## 6R-tantalum disulfide (R3m), Ni on the Ta site (site 2 of 2), site fraction 1/8
rev-vdW-DF2 results
substitutional energy: 3.12 eV

## intermetallic MgCu5 (P6/mmm), Mn on the Mg site, site fraction 1/6
SevenNet-0 (machine-learned potential) results
substitutional energy: 1.30 eV

## K2TlAsCl6 (R3), Rb on the K site (site 1 of 2), site fraction 1/6
HSE06 results
remark: doubtful: it includes the strain energy of another functional's geometry
substitutional energy: -0.02 eV

## BiTeSe4 (P-1), Pb on the Bi site, site fraction 1/6
rVV10 results
substitutional energy: 0.23 eV

## ordered Ta2W2.5Mo0.5 (P4/mmm), Ti on the Ta site (site 1 of 2), site fraction 1/16
SG4 results
remark: doubtful: it includes the strain energy of another functional's geometry
substitutional energy: 0.36 eV

## In7GaSe6S2 (Pm), Cl on the S site (site 2 of 2), site fraction 1/4
rVV10 results
substitutional energy: 0.31 eV

## calcium iridium nickel oxide (Ca2IrNiO6) (C2/m), Pt on the Ir site, site fraction 1/4
r2SCAN results
remark: doubtful
substitutional energy: 1.69 eV

## MgHg2ZnS4 (R3m), Ga substituting for Zn, 1 in 4
r2SCAN results
substitutional energy: 1.16 eV

## lead dioxide (Pnma), Ta on the Pb site, site fraction 1/8
PET-OMat-S (machine-learned potential) results
substitutional energy: -7.28 eV

## intermetallic Ca5Ag2Al (Fmmm), Ge on the Al site, site fraction 1/4
PBEsol results
substitutional energy: -1.02 eV

## palladium indium arsenide (Pd3InAs) (P1), Hg on the In site (site 1 of 2), site fraction 1/6
rev-vdW-DF2 results
remark: doubtful: it includes the strain energy of another functional's geometry
substitutional energy: 0.89 eV

## InBiS, Te substituting for S in a sheet, 1 in 12
HSE06 results
substitutional energy: 0.33 eV

## sodium calcium lanthanum fluoride (NaCaLaF6) (P3), Hf on the La site, site fraction 1/6
r2SCAN results
substitutional energy: 4.61 eV

## intermetallic MnGa4 (R-3m), W on the Mn site, site fraction 1/6
PBEsol results
substitutional energy: 0.92 eV

## CaAu2Al (Pnma), In substituting for Al, 1 in 8
PET-OMat-S (machine-learned potential) results
substitutional energy: 0.50 eV

## wurtzite indium nitride (P63mc), P on the In site, site fraction 1/24
PET-OMat-S+D3(BJ) (machine-learned potential) results
substitutional energy: -0.46 eV

## intermetallic Ca3HfPd4 (P4/mmm), Ti on the Hf site, site fraction 1/4
r2SCAN+SOC results
substitutional energy: 0.55 eV

## Ga7P4Sb3 (Cm), As on the Sb site (site 1 of 3), site fraction 1/9
PBEsol results
substitutional energy: -0.65 eV

## MoN (P63/mmc), La substituting for Mo (site 1 of 2), 1 in 16
PET-OMat-S (machine-learned potential) results
substitutional energy: 0.92 eV

## scandium(III) sulfide, Bi on the S site (3-fold site) in a sheet, site fraction 1/21
r2SCAN results
substitutional energy: 3.95 eV

## intermetallic ZrIrIn5 (P4/mmm), Y on the Zr site, site fraction 1/4
r2SCAN-L results
remark: doubtful: it includes the strain energy of another functional's geometry
substitutional energy: -1.11 eV

## D019 MoCo3, Au on the Mo site, site fraction 1/6
MS-B86bl results
remark: doubtful: it includes the strain energy of another functional's geometry
substitutional energy: 1.66 eV

## cobalt nickel germanide (CoNiGe4) (Fmmm), Si on the Ge site, site fraction 1/16
r2SCAN results
substitutional energy: -0.24 eV

## LaPtGeSi (P21/m), Pb on the Ge site, site fraction 1/8
HSE06 results
substitutional energy: 0.97 eV